First-principles data

1. V3Mo (space group Cmcm), (001) surface, 8.6 Å film: r2SCAN nearest-neighbor distance averaged over all atoms 2.526 angstrom, distance between the top and bottom atomic planes of the slab 6.370 angstrom, minimum atomic pair distance r_min 2.501 angstrom
2. ordered In0.75Al0.25N (space group R-3m, #166), (11-20) surface, t_film = 8.0 Å: r2SCAN nearest-neighbor distance averaged over all atoms 2.151 angstrom, distance between the top and bottom atomic planes of the slab 6.621 angstrom, minimum atomic pair distance r_min 1.904 angstrom